Q: What does rev-vdW-DF2//r2SCAN+rVV10 give for the etch step H(g) → H (on its neighbour Si), with the surface's Ge-Si parted (the first reaction of H• near the Ge-Si back bond of (*Si)2GeH2; once the site has reacted with 1 H2) on Si0.5Ge0.5(100)-(2×1), with one H on each dimer atom (at a site where one Si atom starts bonded to Si at 2.36, Ge at 2.38, Ge at 2.39, Ge at 2.40 Å, 1.22 nm² cell) (remark: not checked against measurements; its electronic state is in doubt; one random arrangement of the alloy)?
A: The reaction energy referenced to the separated reactants is -1.19 eV.

Q: What does r2SCAN-D4//ωB97X-D3(BJ) give for gaseous Ni(acac)2⁺ (doublet, cation of: bis(acetylacetonato)nickel) (remark: a ground state's spin is unsure)?
A: The quartet–doublet electronic energy gap (E_Q − E_D) is 0.61 eV.

Task: estimate the r2SCAN+rVV10 result for tetragonal ZrO₂:Ce (P42/nmc, Ce at 3.12% of cations) (0 GPa, Zr₃₁CeO₆₄ quasirandom supercell, single configuration) (remark: not checked against measurements).
Answer: mean electronic dielectric constant 5.17

Q: What does rev-vdW-DF2 give for TiCl₄ on clean IrO₂(110) (coverage 0.83 per nm², reacted: split into TiCl3 (on Ir and O) and Cl (on Ir), 1 Ti-Cl bond opened) (remark: the same calculation in r2SCAN+rVV10 missed its lab check; the thin slab distorts; other products may be lower)?
A: The reactive adsorption energy E_ads vs. gas-phase adsorbate (more negative = stronger binding) is -4.88 eV.

Task: estimate the CCSD(T)//ωB97X-D3(BJ) result for H atom loss on electron ionization of gaseous Si₂H₅Cl leaving a rearranged SiH₂ClSiH₂⁺ cation and 2 free electrons (parent molecule: chlorodisilane) (remark: not checked against measurements).
Answer: minimum energy thermochemically required for the reaction at 0 K 11.03 eV

Task: estimate the transition-state theory on r2SCAN+rVV10 result for the reaction O-AlMe(OiPr)* + O3 → O-Al(OiPr)(OOOMe)* (oxidant's insertion; following O-H* + AlMe2(OiPr) → O-AlMe(OiPr)* + CH4; the grafted Al is bonded to one O and one OH of the surface) on α-cristobalite SiO₂(101) with 4.9 single Si-OH groups per nm² (1.63 nm² surface cell) (remark: not checked against measurements; a barrierless path may exist; a lower path may exist; one determinant describes ozone poorly).
Answer: log10 of the surface reaction rate constant in s⁻¹, starting from the adsorbed state, at 300 °C 11.2 and log10 of the surface reaction rate constant in s⁻¹, starting from the adsorbed state, at 400 °C 11.3

Q: What does HSE06 give for a Si vacancy with added 3 H near the interface of SiO2 on the polar faces of 4H-SiC (interface 1 (SiO₂ on the silicon face, (0001), of 4H-SiC), 3.2 Å into the 4H-SiC) (remark: one site in one model)?
A: The net spin moment of the cell at charge -1 is 0.00 μ_B.

Q: What does harmonic transition-state theory on RPBE//rev-vdW-DF2 give for CH₃NC(CH₂)NCH₂* dissociation to CH₃NC(CH₂)NCH* + H* at the (101̄1) surface of ruthenium?
A: The log10 of the rate constant of the forward reaction in s⁻¹ at 200 °C is 8.6, the log10 of the rate constant of the forward reaction in s⁻¹ at 300 °C is 9.5, the log10 of the rate constant of the forward reaction in s⁻¹ at 400 °C is 10.0 and the log₁₀(k_−1/s⁻¹), reverse step, per site with θ = 1 for each reacting adsorbate, T = 300 °C is 6.3.